DFT (r2SCAN) gives an O vacancy holding one H (charge 0; as H on metal; the missing O was bonded to 2 In and 1 Ga; nearest metals Ga at 1.7 Å, In at 2.6 Å, Ga at 2.9 Å, Zn at 3.2 Å and Ga at 3.5 Å) in low-density a-InGaZnO<sub>4</sub> model with ρ = 5.53 g·cm⁻³ (remark: not checked against measurements; a learned potential made the glass; it may ionize in a larger cell; this form is never the stable one in HSE06) a standard deviation of the whole ESR pattern from In, Ga and H hyperfine splittings of 477.3 mT, a standard deviation of the whole ESR pattern from In, Ga and H hyperfine splittings (without the nucleus that adds most) of 45.6 mT and a participation ratio of the spin (as a share of a cell of about 170 atoms) of 0.060.
DD-r2SCAN gives Cd on Si's site in α-quartz SiO2 (P3221) (net spin 1 μB at charge +1 and 0 μB at charge 0) (remark: it has rearranged away from the named sites; the same atoms are lower as another defect) a transition level above valence band (+1/0) of 3.22 eV and a transition level below conduction band (+1/0) of 7.36 eV.
r2SCAN+rVV10 predicts that H2 adsorbed on a full inhibitor layer of acetic acid (bound by AcOH + OH* → C2H3O2* + H2O; 6.7 per nm²) on amorphous HfO<sub>2</sub> surface bearing 6.7 OH groups per nm² (1.19 nm² cell) (remark: this method missed its lab check on layers' densities and losses; one patch of a glass that a learned potential made) has a molecular adsorption energy (negative if bound) of -0.09 eV.
RPBE//rev-vdW-DF2 gives Ir(111): BH<sub>2</sub>OC(CH<sub>3</sub>)(CHC(CH<sub>3</sub>)(O))* -> BHOC(CH<sub>3</sub>)(CHC(CH<sub>3</sub>)(O))* + H* (remark: the barrier may be far too high, as the path may not begin at the reactant's lowest pose; an earlier saddle may be higher) an activation barrier from the adsorbed reactant of 0.24 eV and an energy of the transition state relative to the gas-phase reactant of 0.15 eV.
RPBE//rev-vdW-DF2 predicts that CH<sub>2</sub>CHC/Ru(10-15) (remark: the same calculation in rev-vdW-DF2 missed its lab check) has a formation energy (against CH4(g) and H2(g)) of 2.95 eV.
PBEsol on HSE06 geometries gives interstitial Co in 4H-SiC (P63mc) (4H polytype, charge 0, spin 1/2, about Cs symmetry, nucleus: Si with 4 C at 1.86 to 1.98 Å and 1 Co at 2.24 Å, 2.24 Å from the atom with the most spin) (remark: this charge is never the stable one; the isotropic part lacks core polarization) an isotropic ²⁹Si hyperfine coupling a of 8.13 MHz and an axial ²⁹Si hyperfine coupling b (A∥ = a + 2b) of -0.03 MHz.
HSE06-D3(BJ)//r2SCAN+rVV10 gives the reaction Si-H* + Si(OEt)4 → Si-Si(OEt)3* + EtOH (ligand exchange on a hydrogen-ended surface) on H-covered Si(100)-(2×1) at 1 ML (one H per dimer atom) (1.18 nm² cell) (remark: not checked against measurements; crowded by its periodic images; the saddle covers only part of the step) an activation barrier (from the adsorbed state) of 1.91 eV, a transition-state energy (relative to the separated reactants) of 1.20 eV, a reverse barrier (from the adsorbed products) of 1.15 eV and an overall barrier (largest rise from any state to a later one, desorption included) of 1.91 eV.
transition-state theory on HSE06-D3(BJ)//r2SCAN+rVV10 gives the reaction Ru(C6H6)(chd) → Ru(C6H6)* + chd (Ru(C6H6)(chd) = (benzene)(1,3-cyclohexadiene)ruthenium) at a full inhibitor layer of acetic acid (bound by AcOH + NH2* → C2H3O2* + NH3; 4.3 per nm²) on NH<sub>2</sub>/NH-terminated amorphous Si<sub>3</sub>N<sub>4</sub> (4.3 NH<sub>2</sub>/nm², 4.3 NH/nm²) (1.16 nm² cell, gas at 10 Pa) (remark: not checked against measurements; from a constrained structure, not a true saddle; its edge-sharing tetrahedra may be unusually reactive; one patch of a glass that a learned potential made; the constraint may raise the top; the slab has a lower form; the true top may be higher; with estimated vibrations) a log10 of the net rate per site in s⁻¹, ignoring competing reactions (150 °C) of -37.6, a log10 of the net rate per site in s⁻¹, ignoring competing reactions (250 °C) of -30.5 and a log10 of the net rate per site in s⁻¹, ignoring competing reactions (350 °C) of -25.7.
a collision-limit estimate on ωB97M(2)//PBE0-D3(BJ) predicts that the gas-phase reaction Cu(hfac)2(PMe3) → Cu(hfac)2 + PMe3 (hfac: hexafluoroacetylacetonato) (remark: not checked against measurements) has a log10 of an upper bound on the high-pressure rate constant in s⁻¹ (200 °C) of 7.5, a log10 of an upper bound on the high-pressure rate constant in s⁻¹ (300 °C) of 9.3 and a log10 of an upper bound on the high-pressure rate constant in s⁻¹ (400 °C) of 10.5.
ωB97M-V//ωB97X-D3(BJ) gives gaseous AlMe3(CO) (name: carbonyltrimethylaluminium) a change in the cation's energy on relaxing from the neutral's geometry of -0.88 eV.
HISS predicts that interstitial O in a non-crystalline In-Ga-Zn mixed oxide (In:Ga:Zn = 5:1:6 by moles of metal) (at a site where it rests at charge 0 as a peroxide ion, with O bonded to Ga at 1.88 Å, Zn at 1.98 Å, and O bonded to Zn at 1.98 Å, Zn at 2.01 Å, Fermi level at the conduction band minimum, against ½O2) (remark: a learned potential made the glass; not checked against measurements, and a related check on crystals missed; one site in one model) has a formation energy (charge 0) of 0.48 eV.
LAK on r2SCAN geometries predicts that a Ga atom (bonded to 4 O; 3.31 Å from the defect) at an O vacancy holding one H (charge +1; as H on metal; the missing O was bonded to 1 In and 3 Zn; nearest metals In at 2.0 Å, Zn at 2.1 Å, Zn at 2.2 Å, Zn at 2.7 Å and Zn at 3.2 Å) in amorphous multicomponent oxide with In, Ga and Zn cations in a mole ratio of 3:1:1 (remark: such values missed their lab check; a learned potential made the glass) has a quadrupole coupling C_Q of ⁷¹Ga of -23.6 MHz.
rev-vdW-DF2 gives the TiSi (111) surface (Pnma, orthorhombic) (outer planes as cut: Ti/Si/Si/Ti at depths of 0.0/0.6/1.0/1.6 Å, axes: 6.5 × 3.6 × 5.0 Å) (remark: not checked against measurements) a work function of 3.72 eV.
DFT (r2SCAN) gives NiAl (CsCl prototype) with Al replaced by Co at the Σ5 [001](310) STGB (1.29 solute atoms per nm²) a shortest Co-Al distance of 2.37 Å, a shortest Co-Ni distance of 2.47 Å, an expansion normal to the boundary, relative to the clean one of -0.03 Å and a magnetic moment of the Co solute of 1.76 μB.
LC-ωPBE-D3(BJ)/SMD//B3LYP-D4 with no outer waters gives the aqueous conversion of [Hf(NH3)(OH)2(H2O)5]²⁺ (dodecahedral, singlet) to [Hf(NH3)(OH)2(H2O)3]²⁺ (octahedral, singlet) (balanced by liquid water) (remark: not checked against measurements) a standard Gibbs energy change at 25 °C of -22.1 kJ/mol.
HSE06 on r2SCAN+rVV10 geometries predicts that antipolar Pbca HfO<sub>2</sub> co-doped with 12.5% Gd and 6.25% Ti on the cation sublattice and charge-compensated by 3.12% vacancies on the O sublattice (stress-free, one quasi-random Hf26Gd4Ti2O62 cell) (remark: not checked against measurements; 4f levels left out) has a computed band gap (counting any defect levels) of 4.79 eV.
harmonic transition-state theory on optB88-vdW//rev-vdW-DF2 gives the reaction Al(CH3)2(Cp)* → Al(CH3)2* + (Cp)* on Al-terminated θ-CuAl2(001) (remark: the same calculation in rev-vdW-DF2 missed its lab check on barriers; DFT didn't follow the whole path) a log10 of the forward rate constant in s⁻¹ (200 °C) of 12.0, a log10 of the forward rate constant in s⁻¹ (300 °C) of 12.1, a log10 of the forward rate constant in s⁻¹ (400 °C) of 12.2, a log10 of the backward rate constant in s⁻¹ (300 °C, per site at unit coverages) of 8.4 and a log10 of the reaction probability per collision from the gas (300 °C) of 0.0.
PBE0-D3(BJ)//ωB97X-D3(BJ) predicts that gaseous Hf(OtBu)4 (name: tetrakis(tert-butoxo)hafnium) (remark: not checked against measurements) has a vertical ionization energy of 8.61 eV and an adiabatic ionization energy of 8.34 eV.
RPBE//r2SCAN+rVV10 gives the reaction Ni* + 2 F* + 2 Al(CH3)3(g) → Ni vacancy + Ni(CH3)2(g) + 2 AlF(CH3)2(g) at a top Ni atom (originally bonded to 5 F) on (110)-oriented NiF<sub>2</sub> surface (1.20 nm² cell) (remark: r2SCAN+rVV10 missed its lab check on which materials etch; another spin state is close in energy) an overall reaction energy per atom removed of 0.58 eV.
RPBE//rev-vdW-DF2 predicts that CH<sub>3</sub>CH(ads) → CH<sub>3</sub>(ads) + CH(ads) on Mo(321) has an activation barrier from the adsorbed reactant of 0.82 eV.
r2SCAN on HSE06 geometries gives As on C's site next to a vacancy of C in C (Fd-3m) (charge +1, spin 1, about D3d symmetry) a net spin on all the As atoms of -0.02 electrons and a net spin on all the C atoms of 2.02 electrons.
r2SCAN-D4/SMD//B3LYP-D4 gives Sn-O bond breaking by F⁻(aq) in SnO<sub>2</sub> modeled as a Sn(OH)<sub>3</sub>-OSn(OH)<sub>3</sub> cluster (no further explicit waters, etchant at 1 mol/L, a path on which the metal first binds the new group) (remark: this method missed its lab check; the change with temperature is unreliable; the metal has fewer neighbors than in many solids, so may react far more easily than its film; the metal may hold too few waters; with so few waters the separated reactants lie too high, so the etchant seems too reactive; ωB97M-V's barriers on metals are below measured ones; forms with a further bridge, which can be much lower, were left out) a log10 of the Eyring rate per bond in s⁻¹ (80 °C, 1 mol/L of etchant) of -2.7.
RPA on r2SCAN's orbitals gives one extra Li atom in 7% F fluorosilicate glass (SiOF) (charge +1, mean over cells) (remark: not checked against measurements; the glass is a bond-switching model; from 1 of 3 cells) a change from r2SCAN in the barrier to migrate 10 Å from its lowest site of -0.02 eV.
rev-vdW-DF2//PBE0-D3(BJ) predicts that the gas-phase reaction Zn(N(CH3)2)(C2H5) → Zn(N(CH3)2) + C2H5 (remark: not checked against measurements) has a reaction enthalpy at 298 K of 267.5 kJ/mol.